According to BEEF-vdW, Rb<sub>2</sub>NaAgTiSe<sub>4</sub> (C222, #21) (remark: doubtful: the cell and its end members may not have kept one structure) has an enthalpy of mixing ΔH<sub>mix</sub> from the C222 end members Rb<sub>2</sub>Ag<sub>2</sub>TiSe<sub>4</sub> and Rb<sub>2</sub>Na<sub>2</sub>TiSe<sub>4</sub> of -5.849 meV/atom.